| compound | case | functional | remark | result |
|---|---|---|---|---|
| thermal AB-cycle ALD of CoSi2 (A = CoCl2, B = SiH3CH3) on Co/Si-terminated CoSi2(110) | doses: 10 Pa for 2 s then 100 Pa for 10 s, with 5 s purges | a mean-field microkinetic model on rev-vdW-DF2 (worse than guessing on published processes) | this model missed its lab check; growth may be false or begin too cold, as the functionals may put it too far downhill; growth from the precursor alone may be false; some by-products' volatility is assumed; saturation is unsure, as dense layers rebuild the surface; unlimited, CVD-like growth from an endless supply of gas, off the film's composition, with solid C favoured; the amount may depend on the film's assumed reach | net growth per cycle (GPC) of Co at 400 °C 31 atoms/nm²; net growth per cycle (GPC) of Si at 400 °C 9.0 atoms/nm² |
| Co(tmeda)Cl2/NH3 thermal ALD of Co on Co(0001) | doses: 10 Pa for 2 s then 100 Pa for 10 s, with 5 s purges, tmeda: tetramethylethylenediamine | a mean-field microkinetic model on r²SCAN+rVV10//rev-vdW-DF2 (worse than guessing on published processes) | this model missed its lab check; depends on steps whose barriers are unknown; the model has no sink for the precursor's carbon, so any that stays limits growth; no growth of Co, with solid C favoured; that may be false, as this functional puts deposition too far uphill | net growth per cycle (GPC) of Co at 100 °C 0.00 atoms/nm² |